| Compound | Space group | Case | Method | Remark | Result | measured |
|---|---|---|---|---|---|---|
| monoclinic CoPdZrSi₂ | C2, No. 5 | - | r²SCAN | - | density 7.155 g/cm³; mean distance to the nearest neighbour 2.394 Å; lattice constant a 5.398 Å; lattice constant b 16.18 Å; lattice constant c 5.667 Å; β of the conventional cell 118.4 ° | - |
| triclinic Cu₄In₂Al₂S₆TeSe | P1, No. 1 | at 1.5 GPa | HSE | - | volume 21.0 Å³/atom | - |
| RbF5 | I41/amd | - | r2SCAN+D3(BJ) | doubtful: it includes the strain energy of another functional's geometry | formation energy -0.99 eV/atom | - |
| rocksalt YN | - | - | QSGW | - | calculated band gap 1.37 eV | band gap = 1.5 eV |
| rhombohedral MnGaSbS | R3m, No. 160 | - | PET-OMat-S (machine-learned potential) | not the ground state | bulk modulus 47 GPa | - |
| trigonal Ga₂Al₂Se₃S | P3m1, No. 156 | at 2 GPa | r2SCAN+D3(BJ) | - | change in volume -5.378 % | - |
| monoclinic SrTaH₇ | P2₁/m, No. 11 | - | HSE | - | calculated band gap 2.59 eV | - |
| orthorhombic Sc₂SSe₂ | Immm, No. 71 | - | GGA-PBEsol | - | hole mass (harmonic mean over directions) 0.292 m_e | - |
| orthorhombic Cu₃FeSe₂S₂ | Cmm2, No. 35 | - | PET-OMat-S (machine-learned potential) | - | formation energy -0.24 eV/atom | - |
| FeAu | R-3m | - | HSE | doubtful: it includes the strain energy of another functional's geometry | energy relative to the P4/mmm structure 139.4 meV/atom | - |
| Zr5W2 | R-3m | - | OFR2 | doubtful: the cells may differ in a second way, such as a distortion that only some of them made, so their differences needn't come from the stated change | density of states within about 0.2 eV of the Fermi level 1.232 states/eV per atom | - |
| BiSbS3 | Cc | - | HSE | - | calculated smallest direct gap 1.563 eV | - |